Simulation summary

According to r2SCAN+rVV10, a single aluminum adatom on aluminum (111) with bismuth on a quarter of the top-layer lattice sites (remark: this method missed its lab check on metal adatoms; the adatom is metastable, as it's lower once it enters or rearranges the surface; the added element's arrangement is assumed) has an adsorption energy relative to the free atom (negative = bound) of -2.819 eV. At the HSE06+D3(BJ)//r2SCAN+rVV10 level, one hafnium atom adsorbed on a 1T-phase HfS$_{2}$ monolayer (remark: the same calculation in r2SCAN+rVV10 missed its lab check on metal adatoms; the program warned about an electronic state) shows an adsorption energy relative to the free atom (negative = bound) of -4.782 eV. At the r2SCAN+rVV10 level, a single W adatom on one layer of pseudomorphic Ru on Ta(110) (remark: this method missed its lab check on metal adatoms; a lower site may have been missed; the adatom is metastable, as it's lower once it enters or rearranges the surface; the adatom is partly embedded, or the surface buckles under it; the slab's magnetism may be an artefact; the clean slab's structure differs between functionals; the added element's arrangement is assumed) shows an adsorption energy relative to the free atom (negative = bound) of -7.147 eV. According to rev-vdW-DF2, a lone P adatom on Ti-terminated TiN(111) with nothing else adsorbed (remark: not checked against measurements) has an adsorption energy relative to the free atom (negative = bound) of -5.867 eV. According to DFT (PBEsol), Mg/Nb(110) (single adatom) (remark: the same calculation in r2SCAN+rVV10 missed its lab check on metal adatoms) has an adsorption energy relative to the free atom (negative = bound) of -1.913 eV. At the RPBE level, Si/Rh(110) (single adatom) (remark: not checked against measurements) shows an adsorption energy relative to the free atom (negative = bound) of -6.020 eV. At the rev-vdW-DF2 level, Cu adatom on monolayer WS$_{2}$, biaxial tensile strain ε = 1.5%, single-adatom limit (remark: the same calculation in r2SCAN+rVV10 missed its lab check on metal adatoms) shows an adsorption energy relative to the free atom (negative = bound) of -1.147 eV. At the r2SCAN+rVV10 level, Bi/W(211) (single adatom) (remark: this method missed its lab check on metal adatoms; the program warned about an electronic state; the slab's magnetism may be an artefact) shows an adsorption energy relative to the free atom (negative = bound) of -4.854 eV. At the r2SCAN+rVV10 level, a single V adatom on the Fe(100) surface (remark: this method missed its lab check on metal adatoms; functionals disagree on its spin) shows an adsorption energy relative to the free atom (negative = bound) of -4.247 eV. According to rev-vdW-DF2, a single Sb adatom on monolayer 1T-SnS2 (remark: not checked against measurements) has an adsorption energy relative to the free atom (negative = bound) of -1.519 eV. According to r2SCAN+rVV10, Hf/Pd(100) (single adatom) (remark: this method missed its lab check on metal adatoms; the slab's magnetism may be an artefact) has an adsorption energy relative to the free atom (negative = bound) of -8.580 eV. According to r2SCAN+rVV10, an individual hydrogen atom on otherwise adsorbate-free NiSi(010) (Pnma indexing, smallest lattice constant b) (remark: not checked against measurements; probably depends on the cell's size; the thin slab distorts; the surface is metastable, as it has a lower form) has an adsorption energy relative to the free atom (negative = bound) of -2.982 eV. According to RPBE, a lone Mn adatom on W-terminated WC(0001) with nothing else adsorbed (remark: the same calculation in r2SCAN+rVV10 missed its lab check on metal adatoms; functionals disagree on its spin) has an adsorption energy relative to the free atom (negative = bound) of -2.555 eV. According to rev-vdW-DF2, a single Zr adatom on the bare wurtzite ZnO(10-10) surface (remark: the same calculation in r2SCAN+rVV10 missed its lab check on metal adatoms; the adatom is metastable, as it's lower once it enters or rearranges the surface) has an adsorption energy relative to the free atom (negative = bound) of -5.830 eV. According to DFT (PBEsol), one W atom coadsorbed with 0.25 monolayer of O on Cu(100) (remark: the same calculation in r2SCAN+rVV10 missed its lab check on metal adatoms; the adatom is metastable, as it's lower once it enters or rearranges the surface; the added element's arrangement is assumed) has an adsorption energy relative to the free atom (negative = bound) of -3.281 eV. According to RPBE, a single Mn atom adsorbed on the Pt(111) surface at a biaxial tensile strain of 3% (remark: the same calculation in r2SCAN+rVV10 missed its lab check on metal adatoms; the program warned about an electronic state) has an adsorption energy relative to the free atom (negative = bound) of -3.628 eV.